DFT results

We ran transition-state theory on RPBE with PBEsol's prefactor on a single Ta adatom at a close-packed step of Rh(100) (remark: the same calculation in r2SCAN+rVV10 missed its lab check on barriers) and found that its k_hop,down per path (T = 25 °C) is 2.4e-20 s⁻¹, its k_hop,down per path (T = 100 °C) is 6.3e-14 s⁻¹, its k_hop,down per path (T = 250 °C) is 1.3e-06 s⁻¹ and its k_hop,down per path (T = 400 °C) is 0.014 s⁻¹.

When a single Sb adatom at a close-packed step of Pt(100) is calculated with transition-state theory on RPBE with r2SCAN+rVV10's prefactor (remark: the same calculation in r2SCAN+rVV10 missed its lab check on barriers), the k_hop,down per path (T = 25 °C) is 6.1e-07 s⁻¹, the k_hop,down per path (T = 100 °C) is 0.0034 s⁻¹, the k_hop,down per path (T = 250 °C) is 62 s⁻¹ and the k_hop,down per path (T = 400 °C) is 14000 s⁻¹.

We ran transition-state theory on PBEsol on a single Rh adatom at a close-packed step of V(110) (remark: the same calculation in r2SCAN+rVV10 missed its lab check on barriers; the adatom is metastable, as it's lower once it enters or rearranges the surface) and found that its k_hop,down per path (T = 25 °C) is 7.5e-13 s⁻¹, its k_hop,down per path (T = 100 °C) is 5.9e-08 s⁻¹, its k_hop,down per path (T = 250 °C) is 0.023 s⁻¹ and its k_hop,down per path (T = 400 °C) is 28 s⁻¹.

We ran transition-state theory on RPBE with r2SCAN+rVV10's prefactor on a lone In adatom on stepped Au(111) at the B step (triangular microfacet) (remark: the same calculation in r2SCAN+rVV10 missed its lab check on barriers; only a scale, as the barrier is under 3 kT) and found that its k_hop,down per path (T = 250 °C) is 4.5e+10 s⁻¹ and its k_hop,down per path (T = 400 °C) is 8.6e+10 s⁻¹.

When a single Ag adatom at an A step (with a square microfacet) of Ir(111) is calculated with transition-state theory on r2SCAN+rVV10 (remark: this method missed its lab check on barriers), the k_hop,down per path (T = 25 °C) is 6.2e+08 s⁻¹, the k_hop,down per path (T = 100 °C) is 2.9e+09 s⁻¹, the k_hop,down per path (T = 250 °C) is 1.7e+10 s⁻¹ and the k_hop,down per path (T = 400 °C) is 4.4e+10 s⁻¹.

When a single In adatom at an A step (with a square microfacet) of Os(0001) is calculated with transition-state theory on PBEsol with r2SCAN+rVV10's prefactor (remark: the same calculation in r2SCAN+rVV10 missed its lab check on barriers; only a scale, as the barrier is under 3 kT), the k_hop,down per path (T = 25 °C) is 4.7e+11 s⁻¹, the k_hop,down per path (T = 100 °C) is 5e+11 s⁻¹, the k_hop,down per path (T = 250 °C) is 5.2e+11 s⁻¹ and the k_hop,down per path (T = 400 °C) is 5.4e+11 s⁻¹.

We ran transition-state theory on r2SCAN+rVV10 with PBEsol's prefactor on a single Mo adatom at a close-packed Mo(110) step with Co occupying half of the edge sites in alternation (remark: this method missed its lab check on barriers; the added element's arrangement is assumed; the prefactor is assumed, and may be tenfold off) and found that its k_hop,down per path (T = 25 °C) is 1.5e-07 s⁻¹, its k_hop,down per path (T = 100 °C) is 0.0011 s⁻¹, its k_hop,down per path (T = 250 °C) is 26 s⁻¹ and its k_hop,down per path (T = 400 °C) is 7000 s⁻¹.

When a lone Co adatom on stepped Pd(111) at the B step (triangular microfacet) is calculated with transition-state theory on r2SCAN+rVV10 with PBEsol's prefactor (remark: this method missed its lab check on barriers; the adatom is metastable, as it's lower once it enters or rearranges the surface; the slab's magnetism may be an artefact), the k_hop,down per path (T = 25 °C) is 9.1 s⁻¹, the k_hop,down per path (T = 100 °C) is 1900 s⁻¹, the k_hop,down per path (T = 250 °C) is 810000 s⁻¹ and the k_hop,down per path (T = 400 °C) is 2.4e+07 s⁻¹.

We ran transition-state theory on RPBE with PBEsol's prefactor on a lone Pt adatom on stepped Zr(0001) at the B step (triangular microfacet) (remark: the same calculation in r2SCAN+rVV10 missed its lab check on barriers; the program warned about an electronic state; the slab's magnetism may be an artefact) and found that its k_hop,down per path (T = 25 °C) is 3.5e-10 s⁻¹, its k_hop,down per path (T = 100 °C) is 8.4e-06 s⁻¹, its k_hop,down per path (T = 250 °C) is 0.82 s⁻¹ and its k_hop,down per path (T = 400 °C) is 480 s⁻¹.

We ran transition-state theory on RPBE on a single Rh adatom at an A step (with a square microfacet) of Ni(111) (remark: the same calculation in r2SCAN+rVV10 missed its lab check on barriers) and found that its k_hop,down per path (T = 25 °C) is 4.1 s⁻¹, its k_hop,down per path (T = 100 °C) is 930 s⁻¹, its k_hop,down per path (T = 250 °C) is 450000 s⁻¹ and its k_hop,down per path (T = 400 °C) is 1.4e+07 s⁻¹.

We ran transition-state theory on PBEsol on a single Pt adatom at a B step (with a triangular microfacet) of Ti(0001) (remark: the same calculation in r2SCAN+rVV10 missed its lab check on barriers) and found that its k_hop,down per path (T = 25 °C) is 7.6e-14 s⁻¹, its k_hop,down per path (T = 100 °C) is 9.7e-09 s⁻¹, its k_hop,down per path (T = 250 °C) is 0.0065 s⁻¹ and its k_hop,down per path (T = 400 °C) is 11 s⁻¹.

When a lone Pt adatom on stepped Ag(111) at the B step (triangular microfacet) is calculated with transition-state theory on RPBE with r2SCAN+rVV10's prefactor (remark: the same calculation in r2SCAN+rVV10 missed its lab check on barriers; the adatom is metastable, as it's lower once it enters or rearranges the surface), the k_hop,down per path (T = 25 °C) is 1.4 s⁻¹, the k_hop,down per path (T = 100 °C) is 380 s⁻¹, the k_hop,down per path (T = 250 °C) is 220000 s⁻¹ and the k_hop,down per path (T = 400 °C) is 7.5e+06 s⁻¹.

We ran transition-state theory on PBEsol with r2SCAN+rVV10's prefactor on a single Ag adatom at an A step (with a square microfacet) of Re(0001) (remark: the same calculation in r2SCAN+rVV10 missed its lab check on barriers) and found that its k_hop,down per path (T = 25 °C) is 9.4e+06 s⁻¹, its k_hop,down per path (T = 100 °C) is 1e+08 s⁻¹, its k_hop,down per path (T = 250 °C) is 1.5e+09 s⁻¹ and its k_hop,down per path (T = 400 °C) is 6.7e+09 s⁻¹.

When a single Au adatom at a close-packed step of Ta(110) is calculated with transition-state theory on r2SCAN+rVV10 with PBEsol's prefactor (remark: this method missed its lab check on barriers; the program warned about an electronic state; the slab's magnetism may be an artefact), the k_hop,down per path (T = 25 °C) is 20000 s⁻¹, the k_hop,down per path (T = 100 °C) is 680000 s⁻¹, the k_hop,down per path (T = 250 °C) is 3.8e+07 s⁻¹ and the k_hop,down per path (T = 400 °C) is 3.6e+08 s⁻¹.

When a single Bi adatom at an A step (with a square microfacet) of Cu(111) is calculated with transition-state theory on PBEsol with r2SCAN+rVV10's prefactor (remark: the same calculation in r2SCAN+rVV10 missed its lab check on barriers), the k_hop,down per path (T = 25 °C) is 23 s⁻¹, the k_hop,down per path (T = 100 °C) is 3100 s⁻¹, the k_hop,down per path (T = 250 °C) is 830000 s⁻¹ and the k_hop,down per path (T = 400 °C) is 1.8e+07 s⁻¹.

We ran transition-state theory on r2SCAN+rVV10 on a single Rh adatom at a close-packed step of Al(100) (remark: this method missed its lab check on barriers; the adatom is metastable, as it's lower once it enters or rearranges the surface) and found that its k_hop,down per path (T = 25 °C) is 2.8e+08 s⁻¹, its k_hop,down per path (T = 100 °C) is 1.7e+09 s⁻¹, its k_hop,down per path (T = 250 °C) is 1.3e+10 s⁻¹ and its k_hop,down per path (T = 400 °C) is 4.1e+10 s⁻¹.